{"compound": "clean Ru(0001)", "system": "reaction Ru(tmm)(CO)3 → C7H5O3Ru* + H* (by C-H scission; Ru(tmm)(CO)3 = tricarbonyl(trimethylenemethane)ruthenium) at a full inhibitor layer of 1-octanethiol (bound by OctSH → C8H17S* + ½ H2; 5.7 per nm²), 1.57 nm² supercell", "method": "optB88-vdW//r2SCAN+rVV10", "remark": "not checked against measurements; from a constrained structure, not a true saddle; the inhibitors move aside, over an unknown barrier", "transition-state level, with the zero of energy at the separated reactants [eV]": 5.30, "activation barrier from the adsorbed state [eV]": 5.72, "ΔE_TS, inhibited minus uninhibited surface, each at its best site [eV]": 8.02}
{"compound": "bare TiN(100)", "system": "reaction [C3H5O]* + Ru(EtCp)2 → EtCp* + [C3H5O]Ru(EtCp)* (Ru(EtCp)2 = bis(ethylcyclopentadienyl)ruthenium) at a full inhibitor layer of acetone (bound by acetone → C3H5O* + ½ H2; 3.4 per nm²), 1.78 nm² cell, gas at 10 Pa", "method": "transition-state theory on r2SCAN+rVV10", "remark": "not checked against measurements; from a constrained structure, not a true saddle; the final products' energy is unknown; with estimated vibrations", "log10 of the net rate per site in s⁻¹ at 150 °C, for this reaction in the absence of competing ones": -51.4, "log10 of the net rate per site in s⁻¹ at 250 °C, for this reaction in the absence of competing ones": -41.8, "log10 of the net rate per site in s⁻¹ at 350 °C, for this reaction in the absence of competing ones": -35.2}
{"compound": "OH-terminated wurtzite ZnO(0001) with a bridging hydroxyl density of 5.6 nm⁻²", "system": "reaction O-H* + MoCl5 → O-MoCl4* + HCl, 1.08 nm² supercell", "method": "HSE06-D3(BJ)//r2SCAN+rVV10", "remark": "r2SCAN+rVV10 missed its lab check on barriers; a higher saddle may lie on the way; the polar slab has an unscreened field; the saddle may be that of another motion", "transition-state level, with the zero of energy at the separated reactants [eV]": -3.53}
{"compound": "product state of O-H* + RuCpEt(CO)2 → O-Ru(C₅H₅)(CO)₂* + C₂H₆ on amorphous Ta₂O₅ with 4.7 OH per nm²", "system": "reaction Ru(C5H5)(CO)2* + H2 → RuH(CO)2* + CpH, 1.27 nm² supercell", "method": "ωB97M-V//r2SCAN+rVV10", "remark": "not checked against measurements; one patch of a glass that a learned potential made; other bonds change too; the gaseous product is hardly bound there; the slab has a lower form", "E(adsorbed products) − E(separated reactants) [eV]": 1.17}
{"compound": "clean Mo(110)", "system": "reaction Mo(CO)6 → Mo(CO)6* (between the inhibitors) at a full inhibitor layer of iodoethane (bound by EtI → C2H5* + I*; 2.6 per nm²), 1.54 nm² supercell", "method": "optB88-vdW//r2SCAN+rVV10", "remark": "not checked against measurements; the inhibitors move aside, over an unknown barrier", "E(adsorbed products) − E(separated reactants) [eV]": -2.16}
{"compound": "amorphous HfO₂ with 6.7×10¹⁴ OH/cm²", "system": "reaction O-H* + Ru(acac)3 → O-Ru(acac)2* + Hacac (Ru(acac)3 = tris(acetylacetonato)ruthenium), 2.39 nm² supercell", "method": "r2SCAN+rVV10", "remark": "one patch of a glass that a learned potential made", "d_Ru-O (new bond, product state) [Å]": 2.00}
{"compound": "amorphous SiO2 with 4.1 OH per nm²", "system": "reaction [C6H5O]* + Ru(EtCp)2 → EtCp* + [C6H5O]Ru(EtCp) (Ru(EtCp)2 = bis(ethylcyclopentadienyl)ruthenium) at a full inhibitor layer of phenol (bound by phenol + OH* → C6H5O* + H2O; 4.1 per nm²), less one molecule per cell,, 1.45 nm² cell", "method": "rev-vdW-DF2//r2SCAN+rVV10", "remark": "not checked against measurements; from a constrained structure, not a true saddle; one patch of a glass that a learned potential made; the slab has a lower form", "transition-state level, with the zero of energy at the separated reactants [eV]": 3.80, "activation barrier from the adsorbed state [eV]": 4.57}
{"compound": "W(110), with half a layer of O in threefold hollows (2×1)", "system": "reaction [C6H6N]* + HfCl4 → Cl* + [C6H6N]HfCl3 at a full inhibitor layer of aniline (bound by aniline → C6H6N* + ½ H2; 3.5 per nm²), 1.70 nm² cell, gas at 10 Pa", "method": "transition-state theory on optB88-vdW//r2SCAN+rVV10", "remark": "not checked against measurements; from a constrained structure, not a true saddle; the top may be a constrained point on the way into the layer; with estimated vibrations", "log10 of the net rate per site in s⁻¹ at 150 °C, for this reaction in the absence of competing ones": -13.8, "log10 of the net rate per site in s⁻¹ at 250 °C, for this reaction in the absence of competing ones": -11.2, "log10 of the net rate per site in s⁻¹ at 350 °C, for this reaction in the absence of competing ones": -9.4}
{"compound": "clean Cu(111)", "system": "dicarbonyl(cyclopentadienyl)cobalt adsorbed on a full inhibitor layer of acetylacetone (enol) (bound by Hacac → C5H7O2* + ½ H2; 2.7 per nm²), less one molecule per cell,, 1.48 nm² supercell", "method": "transition-state theory on rev-vdW-DF2//r2SCAN+rVV10", "remark": "not checked against measurements; the inhibitors move aside, over an unknown barrier; with estimated vibrations", "k_B T² d ln k_des/dT for molecular desorption at 250 °C [eV]": 0.86, "decadic logarithm of the molecular desorption rate constant in s⁻¹ at 150 °C": 7.4, "decadic logarithm of the molecular desorption rate constant in s⁻¹ at 250 °C": 9.4, "decadic logarithm of the molecular desorption rate constant in s⁻¹ at 350 °C": 10.7}
{"compound": "clean Ta(110)", "system": "full inhibitor layer of butanethiol (bound by BuSH → C4H9S* + ½ H2), lateral cell area 1.23 nm², 5.7 molecules per square nanometre", "method": "RPBE//r2SCAN+rVV10", "remark": "r2SCAN+rVV10 missed its lab check on layers' densities and losses", "layer-averaged reaction energy per molecule [eV]": -1.36}
{"compound": "distorted cubic TaN(100), bare", "system": "reaction Ru(EtCp)(dmpd) → C14H19Ru* + H* (by C-H scission, with the H going to the surface's N; Ru(EtCp)(dmpd) = (2,4-dimethylpentadienyl)(ethylcyclopentadienyl)ruthenium), 1.54 nm² supercell", "method": "optB88-vdW//r2SCAN+rVV10", "remark": "r2SCAN+rVV10 missed its lab check on barriers; a higher saddle may lie on the way; a structure isn't fully relaxed; its electronic state is in doubt; the ideal slab's distortion is peculiar to this cell", "transition-state level, with the zero of energy at the separated reactants [eV]": -1.36}
{"compound": "amorphous Al₂O₃ with no terminating surface groups", "system": "reaction Ru(tmm)(CO)3 → Ru(tmm)(CO)2* + CO (Ru(tmm)(CO)3 = tricarbonyl(trimethylenemethane)ruthenium) at a full inhibitor layer of (dimethylamino)trimethylsilane (bound by SiMe3(NMe2) → SiC4H12N* + CH3*; 0.9 per nm²), 1.11 nm² slab cell, gas phase at 10 Pa", "method": "transition-state theory on optB88-vdW//r2SCAN+rVV10", "remark": "not checked against measurements; an unconfirmed saddle; one patch of a glass that a learned potential made; with estimated vibrations", "Arrhenius activation energy of the surface reaction starting from the adsorbed state at 250 °C [eV]": 1.45, "log10 of the rate constant from the adsorbed state in s⁻¹ at 250 °C": -1.1, "log10 of the reverse rate constant in s⁻¹ at 250 °C": 11.6, "log10 of the reaction probability at 250 °C": -9.1}
{"compound": "a-Si₃N₄ with an areal density of 4.3 per nm² for NH₂ and 4.3 per nm² for NH", "system": "reaction N-H* + SiCl4 → N-SiCl3* + HCl, 1.16 nm² supercell", "method": "HSE06-D3(BJ)//r2SCAN+rVV10", "remark": "r2SCAN+rVV10 missed its lab check on barriers; a lower path may exist; an adduct forms first, over the path's highest saddle; its edge-sharing tetrahedra may be unusually reactive; one patch of a glass that a learned potential made; the slab has a lower form", "transition-state energy (relative to the separated reactants, after an earlier step) [eV]": -0.58, "transition-state energy of an earlier step on adsorption (relative to the separated reactants) [eV]": -0.40}
{"compound": "Mo native oxide, modeled as a-MoO₃ with 4.1 OH/nm²", "system": "MoO2Cl2 adsorbed on a full inhibitor layer of acetic acid (bound by AcOH + OH* → C2H3O2* + H2O; 4.1 per nm²), less one molecule per cell,, 1.46 nm² supercell", "method": "transition-state theory on r2SCAN+rVV10", "remark": "not checked against measurements; a structure isn't fully relaxed; one patch of a glass that a learned potential made; the reference layer relaxed to a lower form; with estimated vibrations", "decadic logarithm of the molecular desorption rate constant in s⁻¹ at 250 °C": 12.1}
{"compound": "bare Rh(111)", "system": "reaction Ru(tmm)(CO)3 → C7H5O3Ru* + H* (by C-H scission; Ru(tmm)(CO)3 = tricarbonyl(trimethylenemethane)ruthenium) at a full inhibitor layer of (dimethylamino)trimethylsilane (bound by SiMe3(NMe2) → SiC5H14N* + ½ H2; 2.0 per nm²), 0.99 nm² cell", "method": "optB88-vdW//r2SCAN+rVV10", "remark": "not checked against measurements; its electronic state is in doubt; r2SCAN+rVV10's magnetism here may be an artefact", "transition-state level, with the zero of energy at the separated reactants [eV]": 0.38, "activation barrier from the adsorbed state [eV]": 1.30, "ΔE_TS, inhibited minus uninhibited surface, each at its best site [eV]": 3.03, "E(adsorbed products) − E(separated reactants) [eV]": -0.13}
{"compound": "hydroxylated monoclinic ZrO2(-111), with 4.5 bridging OH per nm², carrying the product of O-H* + MoOF4 → O-MoOF3* + HF", "system": "reaction MoOF3* + H2 → MoHOF2* + HF, 1.33 nm² cell, gas at 10 Pa", "method": "transition-state theory on ωB97M-V//r2SCAN+rVV10", "remark": "not checked against measurements", "k_B T² d ln k_des/dT for the gaseous product at 250 °C [eV]": 0.34, "log10[k_des(product) (s⁻¹)] at 250 °C": 11.9}